Calculated properties

Measurements on Zn2In2O5 (phase not stated) find a band gap of 2.9 eV (3.6e+20 carriers per cm³). With HSE06, we obtain for Zn2In2O5 in P63/mmc a calculated band gap of 2.44 eV.

With r2SCAN+rVV10, we obtain for C12H9Cl3N2Sn in P-1 a 5p orbital population per Sn atom (occupied states) of 1.3, a band center ε_5p − E_VBM of occupied Sn states of -3.75 eV, a 2p orbital population per C atom (occupied states) of 2.8, a band center ε_2p − E_VBM of occupied C states of -4.49 eV, a 3p orbital population per Cl atom (occupied states) of 5.4 and a band center ε_3p − E_VBM of occupied Cl states of -2.40 eV.